Simulation summary

Q: What does rev-vdW-DF2 give for the reaction HfCpNCl* → HfNCl* + (Cp)* on Hf/N-terminated HfN(100) (remark: this method puts whole depositions too far uphill)?
A: The reaction energy with each species adsorbed separately is 0.53 eV.

Task: estimate the rev-vdW-DF2//r²SCAN+rVV10 result for the etch step (*N)3SiF + HF(g) → (*N)2SiF2 + *NH (HF breaking the Si-N back bond, with a neighbouring group of the surface as the proton's relay) on amorphous Si3N4 with 4.3 NH2 and 4.3 NH per nm² (at the Si that starts bonded to F at 1.61, N at 1.74, N at 1.74 and N at 1.75 Å, whose 1.74 Å bond breaks, 1.16 nm² cell) (remark: not checked against measurements; its edge-sharing tetrahedra may be unusually reactive; one patch of a glass that a learned potential made; one site of one small amorphous model; the surface is metastable, as it has a lower form).
Answer: ΔE (separated reactants → product) -1.04 eV

Q: What does PBEsol on HSE06 geometries give for a substitutional In impurity neighboring a Ni interstitial in silicon-I (charge 0, spin 1/2, about Cs symmetry, nucleus: Ni with 5 Si at 2.27 to 2.37 Å and 1 In at 2.53 Å, part of the defect and with the most spin) (remark: not checked against measurements)?
A: The nuclear quadrupole coupling constant e²qQ/h of ⁶¹Ni is 0.93 MHz.

Task: estimate the r²SCAN+rVV10 result for a wurtzite-type AlN(0001) capacitor with O-terminated RuO2(101) electrodes at zero bias (8 cation planes thick, rutile RuO2 strained to fit the film, single domain, polarized from bottom to top, with one N vacancy in the outermost layer at the top interface, one per 50 Å², neutral cell, planes counted from the interface that the polarization points away from) (remark: not checked against measurements; an electrode reconstructed).
Answer: local density of states at the Fermi energy in cation plane 1 0.0089 per eV per cation, local density of states at the Fermi energy in cation plane 2 0.00079 per eV per cation, local density of states at the Fermi energy in cation plane 3 9e-05 per eV per cation, local density of states at the Fermi energy in cation plane 4 1.7e-05 per eV per cation, local density of states at the Fermi energy in cation plane 5 3.9e-05 per eV per cation and local density of states at the Fermi energy in cation plane 6 0.00041 per eV per cation